DFT results

- Ti5N6H2 (R-3m): r²SCAN density 4.59 g/cm³, cohesive energy 5.90 eV/atom, states at Fermi level 0.345 per eV per atom